| Crystal | System | Method | Remark | Initial-state oxygen 1s core-electron binding energy minus its mean value in the film without defects [eV] | O 1s BE shift (initial state only, same atom, defective minus pristine) [eV] |
|---|---|---|---|---|---|
| amorphous InGaZnO4 (a-InGaZnO4) | O atom (bonded to 1 In, 1 Ga and 2 Zn; 2.77 Å from the defect) at an O vacancy holding one H (charge +1; as H on metal; the missing O was bonded to 1 In, 1 Ga and 2 Zn; nearest metals Ga at 1.9 Å, Zn at 2.3 Å, Zn at 2.4 Å, In at 2.5 Å and Zn at 3.2 Å) | r2SCAN | not checked against measurements; a learned potential made the glass; without the cell's charged background, about 0.2 eV higher per unit of positive charge; with the core hole its sign may differ | 0.65 | -0.01 |